With HSE06, we obtain for BaGe₄O₉ (space group P321, #150) a theoretical lowest direct bandgap of 5.22 eV, a calculated density of 5.08 g/cm3 and a ΔE vs. competing phases of -44 meV/atom. As measured, BaGe4O9 (hexagonal) has a density of 5.09 g/cm³.

With r2SCAN+U, we obtain for Ba₂CuO₃ (space group P4₂/mmc, #131) a theoretical absorption onset relative to the band gap of 0.64 eV, a birefringence at 589 nm of 1.129 and a refractive index at 589 nm of 1.81.

Calculations on rock-salt CdS (space group Fm-3m) with r2SCAN yield a calculated density of 5.92 g/cm3, a ΔE vs. competing phases of 80 meV/atom and a cohesive energy of 2.74 eV atom⁻¹. As measured, CdS (P63mc) has a cohesive energy of 128 kcal/mol. As measured, CdS (wurtzite, zincblende) has a density of 4.82 g/cm³ (300 K).

With Boltzmann equation in r2SCAN, we obtain for Li2TaNbO6 (space group R3) a fractional contribution of intermode tunnelling to κph at T = 300 K from the phonon Boltzmann equation in r2SCAN of 9.00 %, a lattice thermal conductivity anisotropy ratio κ_max/κ_min at 300 K (BTE, r2SCAN) of 1.33, a lowest directional κL at 300 K (r2SCAN, phonon BTE) of 4.42 W m⁻¹ K⁻¹, a mean relative spectral width of the phonon modes at 300 K from Boltzmann transport theory at the r²SCAN level of 2.80 % and an avg. lattice thermal conductivity (LTC) at 300 K with the r2SCAN meta-GGA of 4.91 W m⁻¹ K⁻¹.